Calculated properties

Q: What does DFT-r2SCAN give for CaSbF₅ in Cc, monoclinic?
A: The quadrupole coupling size (Sb) is 339 MHz and the highest NQR line (Sb) is 98.9 MHz.

Q: What does DFT-r2SCAN give for SrCaAu4Sn2 in R-3m?
A: The quadrupole coupling size (Ca) is 0.153 MHz, the highest NQR line (Ca) is 0.033 MHz, the field gradient Vzz (Sn) is 2.49 ×10²¹ V/m² and the field gradient's asymmetry (Sn) is 0.00.

Task: estimate the r²SCAN+U result for LiNiPO₄ (lithium nickel phosphate) in Cmcm, orthorhombic.
Answer: quadrupole coupling size (Ni) 15.7 MHz, highest NQR line (Ni) 7.87 MHz, field gradient Vzz (P) -1.41 ×10²¹ V/m² and field gradient's asymmetry (P) 0.92

Q: What does r²SCAN+rVV10 give for C₁₄H₁₄I₂N₂O₂Pt in P2₁/c, monoclinic?
A: The quadrupole coupling size (O) is 11.4 MHz, the highest NQR line (O) is 3.35 MHz, the field gradient Vzz (I) is 61.3 ×10²¹ V/m², the field gradient's asymmetry (I) is 0.08, the quadrupole coupling size (I) is 1020 MHz and the highest NQR line (I) is 306 MHz.

Task: estimate the DFT-r2SCAN result for SrNiIrZn in R3m, rhombohedral.
Answer: quadrupole coupling size (Ni) 29.3 MHz, highest NQR line (Ni) 14.7 MHz, field gradient Vzz (Zn) 10.3 ×10²¹ V/m², field gradient's asymmetry (Zn) 0.00, quadrupole coupling size (Zn) 30.5 MHz and highest NQR line (Zn) 9.14 MHz

Q: What does DFT-r2SCAN give for SrCaMg in P4/nmm?
A: The quadrupole coupling size (Ca) is 0.062 MHz, the highest NQR line (Ca) is 0.013 MHz, the field gradient Vzz (Mg) is -0.23 ×10²¹ V/m², the field gradient's asymmetry (Mg) is 0.00, the quadrupole coupling size (Mg) is 1.09 MHz and the highest NQR line (Mg) is 0.327 MHz.

Task: estimate the DFT-r2SCAN result for ScZrAu₆ in Pmm2, orthorhombic.
Answer: quadrupole coupling size (Zr) 2.63 MHz and highest NQR line (Zr) 0.725 MHz

Task: estimate the DFT-r2SCAN result for TaV2Mn3 in P4/mmm.
Answer: quadrupole coupling size (V) 0.750 MHz and highest NQR line (V) 0.161 MHz

Task: estimate the r²SCAN+U result for NaLi₂CoF₆ in P1, triclinic.
Answer: quadrupole coupling size (Co) 215 MHz and highest NQR line (Co) 46.2 MHz

Q: What does DFT-r2SCAN give for Hf₄IrAs in P4/mcc, tetragonal?
A: The quadrupole coupling size (As) is 120 MHz and the highest NQR line (As) is 59.9 MHz.

Q: What does r²SCAN+rVV10 give for CaMgSe₂ in Cmcm, orthorhombic?
A: The quadrupole coupling size (Mg) is 6.57 MHz and the highest NQR line (Mg) is 1.97 MHz.

Task: estimate the DFT-r2SCAN result for Sc2CrZrS6 in R3.
Answer: quadrupole coupling size (Zr) 2.63 MHz and highest NQR line (Zr) 0.789 MHz

Task: estimate the r²SCAN+rVV10 result for Cs2HfBi2 in Ibam.
Answer: quadrupole coupling size (Hf) 1010 MHz, highest NQR line (Hf) 216 MHz, field gradient Vzz (Bi) 34.7 ×10²¹ V/m², field gradient's asymmetry (Bi) 0.15, quadrupole coupling size (Bi) 354 MHz and highest NQR line (Bi) 59.0 MHz

Q: What does DFT-r2SCAN give for NaLaCu₂P₂ in P3̄m1, trigonal?
A: The quadrupole coupling size (La) is 4.23 MHz, the highest NQR line (La) is 0.906 MHz, the field gradient Vzz (Cu) is 10.2 ×10²¹ V/m², the field gradient's asymmetry (Cu) is 0.00, the quadrupole coupling size (Cu) is 54.4 MHz and the highest NQR line (Cu) is 27.2 MHz.

Q: What does DFT-r2SCAN give for ScMnRh₆ in P4/mmm, tetragonal?
A: The quadrupole coupling size (Mn) is 2.43 MHz and the highest NQR line (Mn) is 0.730 MHz.

Q: What does DFT-r2SCAN give for SrCaRh₂Zn in Imm2, orthorhombic?
A: The quadrupole coupling size (Ca) is 2.81 MHz, the highest NQR line (Ca) is 0.565 MHz, the field gradient Vzz (Rh) is -9.10 ×10²¹ V/m², the field gradient's asymmetry (Rh) is 0.38, the field gradient Vzz (Zn) is 8.94 ×10²¹ V/m² and the field gradient's asymmetry (Zn) is 0.51.

Q: What does DFT-r2SCAN give for CsBaPO₄ in Pnma, orthorhombic?
A: The quadrupole coupling size (Ba) is 56.5 MHz, the highest NQR line (Ba) is 29.1 MHz, the field gradient Vzz (P) is 0.187 ×10²¹ V/m² and the field gradient's asymmetry (P) is 0.44.

Q: What does DFT-r2SCAN give for Ba3Ti3O6(BO3)2 in P-62m?
A: The quadrupole coupling size (Ti) is 29.7 MHz, the highest NQR line (Ti) is 6.33 MHz, the field gradient Vzz (B) is 2.37 ×10²¹ V/m², the field gradient's asymmetry (B) is 0.00, the quadrupole coupling size (B) is 2.33 MHz and the highest NQR line (B) is 1.16 MHz.

Q: What does DFT-r2SCAN give for AlTaO₄ (aluminum tantalate) in P2₁/c, monoclinic?
A: The quadrupole coupling size (Ta) is 2139 MHz and the highest NQR line (Ta) is 454 MHz.

Q: What does DFT-r2SCAN give for NbCuGa in I4/mmm?
A: The quadrupole coupling size (Cu) is 10.6 MHz, the highest NQR line (Cu) is 5.37 MHz, the field gradient Vzz (Ga) is 1.36 ×10²¹ V/m², the field gradient's asymmetry (Ga) is 0.00, the quadrupole coupling size (Ga) is 5.62 MHz and the highest NQR line (Ga) is 2.81 MHz.

Q: What does DFT-r2SCAN give for Sr₂LaPaO₆ in P2₁/c, monoclinic?
A: The quadrupole coupling size (La) is 35.8 MHz, the highest NQR line (La) is 7.49 MHz, the field gradient Vzz (Pa) is 15.7 ×10²¹ V/m² and the field gradient's asymmetry (Pa) is 0.45.

Q: What does r²SCAN+rVV10 give for CsNaCeCl6 in P-31c?
A: The quadrupole coupling size (Na) is 0.130 MHz, the highest NQR line (Na) is 0.065 MHz, the field gradient Vzz (Ce) is -1.27 ×10²¹ V/m², the field gradient's asymmetry (Ce) is 0.00, the field gradient Vzz (Cl) is 3.77 ×10²¹ V/m² and the field gradient's asymmetry (Cl) is 0.25.

Task: estimate the DFT-r2SCAN result for CeMgRuRh in Pmmm, orthorhombic.
Answer: quadrupole coupling size (Ru) 128 MHz, highest NQR line (Ru) 37.0 MHz, field gradient Vzz (Rh) -8.44 ×10²¹ V/m² and field gradient's asymmetry (Rh) 0.38

Task: estimate the DFT-r2SCAN result for SrIn2Ga in P4/nmm.
Answer: quadrupole coupling size (Ga) 5.51 MHz and highest NQR line (Ga) 2.75 MHz

Q: What does r²SCAN+U give for SrCoPoO₅ in C2/c, monoclinic?
A: The quadrupole coupling size (Co) is 46.5 MHz, the highest NQR line (Co) is 9.92 MHz, the field gradient Vzz (Po) is 24.1 ×10²¹ V/m² and the field gradient's asymmetry (Po) is 0.27.

Q: What does DFT-r2SCAN give for Y₄CoAl in C2/c, monoclinic?
A: The quadrupole coupling size (Al) is 6.99 MHz and the highest NQR line (Al) is 1.97 MHz.

Q: What does r²SCAN+rVV10 give for BaGeTe₂ in C2/c, monoclinic?
A: The quadrupole coupling size (Ge) is 37.7 MHz, the highest NQR line (Ge) is 6.28 MHz, the field gradient Vzz (Te) is 26.8 ×10²¹ V/m² and the field gradient's asymmetry (Te) is 0.88.

Task: estimate the r²SCAN+rVV10 result for Cs₂CuRuCl₆ in P3̄m1, trigonal.
Answer: quadrupole coupling size (Cu) 39.2 MHz, highest NQR line (Cu) 19.6 MHz, field gradient Vzz (Ru) 15.2 ×10²¹ V/m², field gradient's asymmetry (Ru) 0.00, quadrupole coupling size (Ru) 169 MHz and highest NQR line (Ru) 50.6 MHz

Q: What does DFT-r2SCAN give for Ca2Pd2GaAl in Ibam?
A: The quadrupole coupling size (Pd) is 31.3 MHz, the highest NQR line (Pd) is 9.40 MHz, the field gradient Vzz (Ga) is -2.46 ×10²¹ V/m², the field gradient's asymmetry (Ga) is 0.99, the quadrupole coupling size (Ga) is 10.2 MHz and the highest NQR line (Ga) is 5.86 MHz.

Task: estimate the r²SCAN+rVV10 result for C₂₀H₂₂Br₂N₂O₂ in P1̄, triclinic.
Answer: quadrupole coupling size (N) 1.20 MHz, highest NQR line (N) 0.952 MHz, field gradient Vzz (Br) -3.75 ×10²¹ V/m², field gradient's asymmetry (Br) 0.25, quadrupole coupling size (Br) 28.0 MHz and highest NQR line (Br) 14.1 MHz

Q: What does DFT-r2SCAN give for NH₄LuP₂O₇ in P2₁/c, monoclinic?
A: The quadrupole coupling size (Lu) is 634 MHz and the highest NQR line (Lu) is 131 MHz.

Task: estimate the DFT-r2SCAN result for Zr₆RuN in P1̄, triclinic.
Answer: quadrupole coupling size (N) 0.681 MHz and highest NQR line (N) 0.673 MHz